DFT results

formula; symmetry; theory; remark; formation energy [eV per atom]
SnSi2; I41/amd; PBEsol; -; 0.14
Janus SnSSe; -; PBEsol; doubtful: it includes the strain energy of another functional's geometry; -0.39
RuVO3; R3c; PBE; -; -1.57
TaMoSe4; Cm; optB88-vdW; -; -0.74